DFT (r2SCAN) predicts that Ca2LaSbO6 (Pc) has a mean Bader charge (Ca) of 1.59 e, a mean Bader charge (La) of 2.15 e, a mean Bader charge (Sb) of 3.03 e and a mean Bader charge (O) of -1.39 e.